hexagonal GaN, Fe_Ga-Be_i complex, Cs geometry, charge q = +2 by HSE06 at r2SCAN's lattice -> mean Be–N distance (defect Be to 3 N neighbours) 1.672 angstrom